At the r²SCAN level, trigonal Sr$_{3}$MgGe$_{2}$O$_{8}$ [P-3m1] shows an electrons per atom (filled shells, Ge 4s) of 0.5, a band centre from the valence band top (filled shells, Ge 4s) of -6.32 eV, an electrons per atom (filled shells, Ge 4p) of 1.0, a band centre from the valence band top (filled shells, Ge 4p) of -3.38 eV, an electrons per atom (filled shells, O 2p) of 5.2 and a band centre from the valence band top (filled shells, O 2p) of -1.69 eV. At the r²SCAN level, Au8In2Ge [Immm] shows an electrons per atom (filled shells, Ge 4s) of 1.8, a band centre from the Fermi level (filled shells, Ge 4s) of -8.07 eV, an electrons per atom (filled shells, Ge 4p) of 2.9 and a band centre from the Fermi level (filled shells, Ge 4p) of -3.93 eV. According to r²SCAN, monoclinic Zr$_{2}$Rh$_{4}$In$_{3}$ [C2/m] has an electrons per atom (filled shells, In 5p) of 2.2 and a band centre from the Fermi level (filled shells, In 5p) of -3.55 eV. According to r²SCAN, monoclinic PdPtIn [P2$_{1}$/m] has an electrons per atom (filled shells, Pd 4d) of 9.4, a band centre from the Fermi level (filled shells, Pd 4d) of -2.73 eV, an electrons per atom (filled shells, Pt 5d) of 9.1, a band centre from the Fermi level (filled shells, Pt 5d) of -2.97 eV, an electrons per atom (filled shells, In 5s) of 1.0 and a band centre from the Fermi level (filled shells, In 5s) of -6.77 eV. According to r²SCAN, orthorhombic LaMg$_{2}$Ga$_{4}$ [Immm] has an electrons per atom (filled shells, La 5d) of 2.2, a band centre from the Fermi level (filled shells, La 5d) of -2.14 eV, an electrons per atom (filled shells, La 4f) of 0.1, a band centre from the Fermi level (filled shells, La 4f) of -1.48 eV, an electrons per atom (filled shells, Ga 4s) of 1.1 and a band centre from the Fermi level (filled shells, Ga 4s) of -6.47 eV. According to r²SCAN, Sr3Ga2Sn2 [Immm] has an electrons per atom (filled shells, Sn 5p) of 3.6 and a band centre from the Fermi level (filled shells, Sn 5p) of -1.99 eV. At the r²SCAN level, trigonal CsBiCr$_{2}$O$_{8}$ [P-3] shows an electrons per atom (filled shells, Cs 5p) of 6.0, a band centre from the valence band top (filled shells, Cs 5p) of -6.00 eV, an electrons per atom (filled shells, Bi 6s) of 1.7, a band centre from the valence band top (filled shells, Bi 6s) of -7.60 eV, an electrons per atom (filled shells, Bi 6p) of 1.1 and a band centre from the valence band top (filled shells, Bi 6p) of -4.38 eV. According to r²SCAN+rVV10, C10H11N3O2 [P-1] has an electrons per atom (filled shells, C 2p) of 2.8, a band centre from the valence band top (filled shells, C 2p) of -5.48 eV, an electrons per atom (filled shells, H 1s) of 0.7, a band centre from the valence band top (filled shells, H 1s) of -6.32 eV, an electrons per atom (filled shells, O 2p) of 4.4 and a band centre from the valence band top (filled shells, O 2p) of -4.33 eV. According to r²SCAN, hexagonal YNi$_{2}$Al [P6$_{3}$/mmc] has an electrons per atom (filled shells, Y 4d) of 2.1, a band centre from the Fermi level (filled shells, Y 4d) of -2.39 eV, an electrons per atom (filled shells, Ni 3d) of 8.9, a band centre from the Fermi level (filled shells, Ni 3d) of -1.90 eV, an electrons per atom (filled shells, Al 3p) of 2.5 and a band centre from the Fermi level (filled shells, Al 3p) of -2.95 eV. According to r²SCAN, La2V2N5 [P1] has an electrons per atom (filled shells, La 5d) of 1.3, a band centre from the valence band top (filled shells, La 5d) of -3.67 eV, an electrons per atom (filled shells, La 4f) of 0.2, a band centre from the valence band top (filled shells, La 4f) of -2.58 eV, an electrons per atom (filled shells, V 3d) of 3.2 and a band centre from the valence band top (filled shells, V 3d) of -3.82 eV. According to r²SCAN, hexagonal Hf$_{6}$CoAs$_{2}$ [P-62m] has an electrons per atom (filled shells, Hf 5d) of 3.1, a band centre from the Fermi level (filled shells, Hf 5d) of -2.07 eV, an electrons per atom (filled shells, Co 3d) of 7.8, a band centre from the Fermi level (filled shells, Co 3d) of -2.12 eV, an electrons per atom (filled shells, As 4s) of 1.5 and a band centre from the Fermi level (filled shells, As 4s) of -12.02 eV. According to r²SCAN+U, orthorhombic NiSeO$_{3}$ [Pnma] has an electrons per atom (filled shells, Ni 3d) of 8.2, a band centre from the valence band top (filled shells, Ni 3d) of -3.01 eV, an electrons per atom (filled shells, Se 4p) of 2.1, a band centre from the valence band top (filled shells, Se 4p) of -5.19 eV, an electrons per atom (filled shells, O 2p) of 5.0 and a band centre from the valence band top (filled shells, O 2p) of -3.36 eV.